Computed values

Compound	Case	Functional	Remark	Result
amorphous Si$_{3}$N$_{4}$ with 4.3 NH$_{2}$ and 4.3 NH per 100 Å² of surface	reaction Ru(tmm)(CO)3 → Ru(tmm)(CO)2* + CO (Ru(tmm)(CO)3 = tricarbonyl(trimethylenemethane)ruthenium) at a full inhibitor layer of benzotriazole (bound by benzotriazole + NH2* → C6H4N3* + NH3; 3.4 per nm²), less one molecule per cell,, 1.16 nm² cell, gas at 10 Pa	transition-state theory on ωB97M-V//r²SCAN+rVV10	not checked against measurements; an unconfirmed saddle; its edge-sharing tetrahedra may be unusually reactive; one patch of a glass that a learned potential made; the slab has a lower form; with estimated vibrations	log10 of the net rate per site in s⁻¹, ignoring competing reactions (150 °C) -10.8; log10 of the net rate per site in s⁻¹, ignoring competing reactions (250 °C) -8.8; log10 of the net rate per site in s⁻¹, ignoring competing reactions (350 °C) -7.4
clean (110) surface of tungsten	reaction MoOF4 → MoOF3* + F*, 1.13 nm² cell, gas at 10 Pa	transition-state theory on optB88-vdW//r²SCAN+rVV10	r2SCAN+rVV10 missed its lab check on sticking probabilities; a lower path may exist; other bonds change too; the adsorbed molecule has a nearly broken bond; with estimated vibrations	log10 of the net rate per site in s⁻¹, ignoring competing reactions (150 °C) 4.3; log10 of the net rate per site in s⁻¹, ignoring competing reactions (250 °C) 4.2; log10 of the net rate per site in s⁻¹, ignoring competing reactions (350 °C) 4.2; log10 of the net rate per site in s⁻¹, ignoring competing reactions (450 °C) 4.0
methylated amorphous SiO2 (a model of SiOCH), with 2.8 Si-CH3 and 1.4 OH per nm²	reaction O-[C4H12NSi]* + MoCl5 → O-MoCl4* + [C4H12NSi]Cl at a full inhibitor layer of bis(dimethylamino)dimethylsilane (bound by SiMe2(NMe2)2 + H* → SiC4H12N* + C2H7N; 0.7 per nm²), 1.45 nm² cell, gas at 10 Pa	transition-state theory on r²SCAN+rVV10	not checked against measurements; one patch of a glass that a learned potential made; the adsorbed precursor is ionized, so this holds only at about one per cell; the slab may have a lower form; with estimated vibrations	log10 of the net rate per site in s⁻¹, ignoring competing reactions (250 °C) -20.4; log10 of the net rate per site in s⁻¹, ignoring competing reactions (400 °C) -16.1; log10 of the net rate per site in s⁻¹, ignoring competing reactions (550 °C) -13.3
a-Al$_{2}$O$_{3}$ (7.2 OH/nm²)	reaction AsH3 → AsH2* + H*, 1.11 nm² cell, gas at 10 Pa	transition-state theory on optB88-vdW//r²SCAN+rVV10	r2SCAN+rVV10 missed its lab check on sticking probabilities; one patch of a glass that a learned potential made; the product can fall back, so it assumes a further step that takes 1 s; the slab has a lower form; with estimated vibrations	log10 of the net rate per site in s⁻¹, ignoring competing reactions (150 °C) -26.9; log10 of the net rate per site in s⁻¹, ignoring competing reactions (250 °C) -23.9; log10 of the net rate per site in s⁻¹, ignoring competing reactions (350 °C) -21.8; log10 of the net rate per site in s⁻¹, ignoring competing reactions (450 °C) -20.3
amorphous HfO2 with 6.7 OH per nm²	reaction O-H* + MoCl5 → O-MoCl4* + HCl, 1.19 nm² cell, gas at 10 Pa	transition-state theory on optB88-vdW//r²SCAN+rVV10	r2SCAN+rVV10 missed its lab check on sticking probabilities; includes a rearrangement of the surface; one patch of a glass that a learned potential made; other bonds change too; the saddle may be that of another motion; with estimated vibrations	log10 of the net rate per site in s⁻¹, ignoring competing reactions (150 °C) 2.6; log10 of the net rate per site in s⁻¹, ignoring competing reactions (250 °C) 4.0; log10 of the net rate per site in s⁻¹, ignoring competing reactions (350 °C) 4.1; log10 of the net rate per site in s⁻¹, ignoring competing reactions (450 °C) 4.1
clean (0001) surface of ruthenium	reaction RuCpEt(CO)2 → Ru(C5H5)Et(CO)* + CO* (RuCpEt(CO)2 = dicarbonyl(cyclopentadienyl)(ethyl)ruthenium) at a full inhibitor layer of bis(dimethylamino)dimethylsilane (bound by SiMe2(NMe2)2 → SiC6H17N2* + ½ H2; 1.9 per nm²), 1.57 nm² cell, gas at 10 Pa	transition-state theory on optB88-vdW//r²SCAN+rVV10	not checked against measurements; an unconfirmed saddle; the inhibitors move aside, over an unknown barrier; the product can fall back, so it assumes a further step that takes 1 s; with estimated vibrations	log10 of the net rate per site in s⁻¹, ignoring competing reactions (150 °C) -11.3; log10 of the net rate per site in s⁻¹, ignoring competing reactions (250 °C) -9.7; log10 of the net rate per site in s⁻¹, ignoring competing reactions (350 °C) -9.4
a-Ta$_{2}$O$_{5}$ (4.7 OH/nm²)	reaction [C6H6N]* + MoCl5 → Cl* + [C6H6N]MoCl4* at a full inhibitor layer of aniline (bound by aniline + OH* → C6H6N* + H2O; 3.9 per nm²), 1.27 nm² cell, gas at 10 Pa	transition-state theory on rev-vdW-DF2//r²SCAN+rVV10	not checked against measurements; from a constrained structure, not a true saddle; in the adsorbed product the ligand only bridges to the surface; its electronic state is in doubt; one patch of a glass that a learned potential made; the adsorbed precursor is ionized, so this holds only at about one per cell; the product can fall back, so it assumes a further step that takes 1 s; the slab has a lower form; the top may be a constrained point on the way into the layer; with estimated vibrations	log10 of the net rate per site in s⁻¹, ignoring competing reactions (250 °C) -12.2; log10 of the net rate per site in s⁻¹, ignoring competing reactions (400 °C) -12.4; log10 of the net rate per site in s⁻¹, ignoring competing reactions (550 °C) -12.5
amorphous Si$_{2}$N$_{2}$O functionalized with NH$_{2}$ at 1.7/nm², OH at 3.4/nm² and NH at 3.4/nm²	reaction O-H* + AsH3 → O-AsH2* + H2, 1.18 nm² cell, gas at 10 Pa	transition-state theory on ωB97M-V//r²SCAN+rVV10	r2SCAN+rVV10 missed its lab check on sticking probabilities; its edge-sharing tetrahedra may be unusually reactive; one patch of a glass that a learned potential made; the slab has a lower form; with estimated vibrations	log10 of the net rate per site in s⁻¹, ignoring competing reactions (150 °C) -27.1; log10 of the net rate per site in s⁻¹, ignoring competing reactions (250 °C) -21.7; log10 of the net rate per site in s⁻¹, ignoring competing reactions (350 °C) -18.1; log10 of the net rate per site in s⁻¹, ignoring competing reactions (450 °C) -15.4
clean (111) surface of copper	reaction Ru(tmm)(CO)3 → Ru(tmm)(CO)2* + CO* (Ru(tmm)(CO)3 = tricarbonyl(trimethylenemethane)ruthenium) at a full inhibitor layer of pyridine (bound by pyridine → C5H4N* + ½ H2; 4.7 per nm²), less one molecule per cell,, 1.48 nm² cell, gas at 10 Pa	transition-state theory on optB88-vdW//r²SCAN+rVV10	not checked against measurements; an unconfirmed saddle; the inhibitors move aside, over an unknown barrier; the product can fall back, so it assumes a further step that takes 1 s; with estimated vibrations	log10 of the net rate per site in s⁻¹, ignoring competing reactions (150 °C) -27.2; log10 of the net rate per site in s⁻¹, ignoring competing reactions (250 °C) -24.6; log10 of the net rate per site in s⁻¹, ignoring competing reactions (350 °C) -22.7
OH-terminated a-MoO$_{3}$ (4.1 OH/nm²) as a model for molybdenum native oxide	reaction OH* + EtOH → OEt* + H2O (EtOH = ethanol), 1.46 nm² cell, gas at 10 Pa	transition-state theory on rev-vdW-DF2//r²SCAN+rVV10	this method missed its lab check on sticking probabilities; one patch of a glass that a learned potential made	log10 of the net rate per site in s⁻¹, ignoring competing reactions (150 °C) 1.5; log10 of the net rate per site in s⁻¹, ignoring competing reactions (250 °C) 1.2; log10 of the net rate per site in s⁻¹, ignoring competing reactions (350 °C) 1.0; log10 of the net rate per site in s⁻¹, ignoring competing reactions (450 °C) 0.8
TiN(111) + 1 ML O (next-layer N sites) + 1/3 ML H (on O)	reaction O-H* + MoF6 → O-MoF5* + HF, 0.93 nm² cell, gas at 10 Pa	transition-state theory on r²SCAN+rVV10	this method missed its lab check on sticking probabilities; includes a rearrangement of the surface	log10 of the net rate per site in s⁻¹, ignoring competing reactions (150 °C) -1.1; log10 of the net rate per site in s⁻¹, ignoring competing reactions (250 °C) 1.3; log10 of the net rate per site in s⁻¹, ignoring competing reactions (350 °C) 2.9; log10 of the net rate per site in s⁻¹, ignoring competing reactions (450 °C) 3.8
H-passivated Si(100)-2×1 with each dimer atom bonded to one H	reaction Ge2H6 → GeH2(GeH3)* + H* (opening one of the surface's Si-Si bonds), 1.18 nm² cell, gas at 10 Pa	transition-state theory on r²SCAN+rVV10	this method missed its lab check on sticking probabilities	log10 of the net rate per site in s⁻¹, ignoring competing reactions (150 °C) -21.9; log10 of the net rate per site in s⁻¹, ignoring competing reactions (250 °C) -17.6; log10 of the net rate per site in s⁻¹, ignoring competing reactions (350 °C) -14.6; log10 of the net rate per site in s⁻¹, ignoring competing reactions (450 °C) -12.4
a-TiO$_{2}$ (4.1 OH/nm²)	reaction [C6H6N]* + MoO2Cl2 → Cl* + [C6H6N]MoO2Cl at a full inhibitor layer of aniline (bound by aniline + OH* → C6H6N* + H2O; 2.7 per nm²), 1.46 nm² cell, gas at 10 Pa	transition-state theory on r²SCAN+rVV10	not checked against measurements; an unconfirmed saddle; one patch of a glass that a learned potential made; with estimated vibrations	log10 of the net rate per site in s⁻¹, ignoring competing reactions (250 °C) 4.0; log10 of the net rate per site in s⁻¹, ignoring competing reactions (400 °C) 3.7; log10 of the net rate per site in s⁻¹, ignoring competing reactions (550 °C) 3.1
clean (110) surface of molybdenum	reaction Ta(NMe2)5 → TaC8H24N4* + C2H6N* (Ta(NMe2)5 = pentakis(dimethylamido)tantalum), 1.12 nm² cell, gas at 10 Pa	transition-state theory on r²SCAN+rVV10	this method missed its lab check on sticking probabilities; the adsorbed molecule has a nearly broken bond; the saddle may be that of another motion; with estimated vibrations	log10 of the net rate per site in s⁻¹, ignoring competing reactions (150 °C) -1.1; log10 of the net rate per site in s⁻¹, ignoring competing reactions (250 °C) 1.7; log10 of the net rate per site in s⁻¹, ignoring competing reactions (350 °C) 3.4; log10 of the net rate per site in s⁻¹, ignoring competing reactions (450 °C) 3.9